Compound; Space group; Case; Theory; Result; experiment
Ba3Co(CN)3; #176; -; r2SCAN; "density 4.43 g/cm³; energy above competing phases -145 meV/atom; cohesive energy 5.54 eV/atom"; -
SrCaSi; #62; -; r2SCAN; "calculated Kane energy of the transition across the least direct gap 2.04 eV; calculated height of the onset of absorption above the band gap 0.05 eV"; -
CaIn; #221; -; r2SCAN; "width of the hyperbolic range of photon energy 0.00 eV; redness a* 10; yellowness b* 2; least plasma energy over polarisations 6.38 eV; share of sunlight that a flat surface absorbs 33 %; plasmonic quality −ε1/ε2 at 555 nm 0.71"; -
BiBr3; P21/c; -; r²SCAN+D4; mean electron mass 0.70 electron masses; -
Na6MgCl8; #225; -; r2SCAN; energy of formation -2.12 eV per atom; -
VCo3B4; #25; -; r2SCAN; "density 6.98 g/cm³; energy above competing phases 83 meV/atom; cohesive energy 5.82 eV/atom; states at Fermi level 0.42 per eV per atom"; -
Lu3Br8; #164; wavelength: 633, thickness: 10; r²SCAN+rVV10, for the best-conducting or the mean polarisation; energy of the lowest plasmon for the best-conducting or the mean polarisation 1.09 eV; -
indium monosulfide (InS); #61; -; r2SCAN; "density 4.69 g/cm³; energy above competing phases 8 meV/atom; cohesive energy 3.37 eV/atom"; InS (Pnnm): density 5.18 g/cm³